| Compound | Symmetry | Theory | Result | expt. |
|---|---|---|---|---|
| Li6CuB4O10 | P-1 | r2SCAN+U | principal component of the electric field gradient at the copper site -11.5 ×10²¹ V/m²; Cu-site field-gradient asymmetry parameter 0.03; size of the Cu NMR quadrupolar coupling C_Q 61.0 MHz; highest Cu NQR frequency 30.5 MHz | - |
| YPt₂Si | #63 | r2SCAN | modulus of elasticity in shear 71.3 GPa; E 187 GPa; ν 0.31; density ρ 12.2 g cm⁻³; K 165 GPa; A_U 0.73 | - |
| La₆SbAs₂S₃ | #12 | r2SCAN+rVV10 | N(E_F) including spin-orbit coupling 0.38 per eV per atom | - |
| C₃₈H₃₀Cl₂O₂P₂Ru | #2 | r2SCAN with spin–orbit coupling | valence-band spin-splitting energy 0.00 meV; α (VB spin splitting) 0.00 eV Å; conduction-band spin splitting 0.00 meV; k-linear conduction-band spin-splitting coefficient 0.00 eV Å | - |
| BaSr₃Al₈ | #156 | r2SCAN | Ba 5p electron count per atom (filled states) 5.9; centre of gravity of the occupied Ba 5p states with respect to the Fermi energy -13.54 eV; Al 3p electron count per atom (filled states) 2.5; centre of gravity of the occupied Al 3p states with respect to the Fermi energy -2.46 eV | - |
| C₁₅H₁₂BrN₃O | #4 | r2SCAN+rVV10 shifted to the HSE06 gap | RI (long-wavelength limit) 1.83; high-frequency dielectric constant 3.35; refractive index at 589 nm 1.88; optical anisotropy Δn in the long-wavelength limit 0.159; Δn at 589 nm 0.183; Abbe value 21 | - |
| BaWO₄-II | - | r2SCAN | modulus of elasticity in shear 32.7 GPa; E 84.2 GPa; ν 0.29; density ρ 7.18 g cm⁻³; K 57.0 GPa; A_U 1.5 | BaWO4 (I41/a): bulk modulus 57 GPa; BaWO4 (tetragonal, I41/a): density 6.4 g/cm³ |
| Sc₃SnO | #127 | r2SCAN | heat of formation -1.63 eV atom⁻¹ | - |